Simulation summary

Crystal & Space group & Functional & Atomic volume [Å^3/atom] \\
\hline
cubic LaYNiCu & F$\bar{4}$3m & DFT-r2SCAN & 21.6 \\